Simulation summary

## trigonal Ag1 F6 Mg1 Na1 (P312, #149)
SevenNet-l3i5 (machine-learned potential) results
shear modulus (VRH average): 15.99 GPa
Young's modulus (Voigt–Reuss–Hill average): 41.42 GPa
elastic constant C11: 78.04 GPa
elastic constant C12: 40.62 GPa
elastic constant C13: 21.82 GPa
elastic constant C33: 29.48 GPa

## Cu3Au-type MnNi3
LDA results
magnetic moment per atom: 1.22 μ_B/atom
lab value: saturation moment per atom = 1.02 μB (Cu3Au type (L1_2))

## tetragonal La1 Li1 Mg1 Pd2 (I-4m2, #119)
r2SCAN results
mean density of states in a window of roughly ±0.2 eV centred on EF: 0.462 states/eV per atom

## orthorhombic O4 Se1 Te1 (C2221, #20)
AM05 results
remark: doubtful
electron effective mass m*: 2.06 m_0

## rhombohedral Si2 Te3 (R-3m, #166), same cell size and shape as Ge2Te3
r2SCAN+rVV10 results
mean density of states in a window of roughly ±0.2 eV centred on EF: 0.431 states/eV per atom

## tetragonal Cs2 F5 Mo1 (P4/mmm, #123), under biaxial strain of -1.5% in the (001) plane
PBEsol results
remark: not the ground state
largest atomic spin magnetic moment: 1.858 μ_B
strain energy Es: 1.178 meV per atom
average of the two in-plane principal stresses (tension taken as positive): -0.573 GPa

## rhombohedral Be3 Hg1 S3 Se1 (R3m, #160)
r2SCAN results
crystal density: 4.774 g cm⁻³
average nearest-neighbor distance ⟨dNN⟩: 2.174 Å
a-axis lattice constant: 3.611 Å
cell parameter along the c axis: 37.21 Å
average Hg-site bond length (4 nearest neighbors): 2.571 Å

## rhombohedral ordered Na0.5Cs0.5CaCl3 (R3, #146)
PET-MAD-S 1.6+D3(BJ) (machine-learned potential) results
lowest Γ-point phonon frequency excluding acoustic modes (imaginary reported as negative): 40.15 cm^-1